DFT results

With PBEsol, we obtain for C substituting for Si at the (111)[1-10] Σ3 symmetric tilt grain boundary in fluorite-type NiSi2 (Γ = 1/0.88 atoms/nm²) (remark: not checked against measurements) a segregation energy from its most stable form, off the lattice sites beside an empty Si site, in bulk NiSi2 (negative if bound) (most stable site) of -0.35 eV.